Simulation summary

fluorine-passivated Si(100)-2×1 surface with a single F on every dimer atom, surface Si atom (bonded to 3 Si, and to Cl of the adsorbate; 1.5 Å below the adsorbate-free surface's top heavy atom) beside reacted ZrCl4 (split into Cl3FZr (with F from the slab, on F) and Cl (on Si)), coverage = 0.85/nm2 | r²SCAN+rVV10 (remark: other products may be lower) | lower end of the Si–Si bond-length range: 2.35 angstrom | longest Si–Si bond: 2.41 angstrom | d(Si–Cl_ads): 2.05 angstrom